DFT results

According to LDA, ordered Pb2CdS1.5Se1.5 (C2/m, no. 12) (remark: doubtful: the gap is so narrow that the bands may be inverted) has a hole mass (harmonic mean over directions) of 0.228 m_e. At the optB88-vdW level, IrKS2 (P-3m1, no. 164) shows a hole mass (harmonic mean over directions) of 0.954 m_e.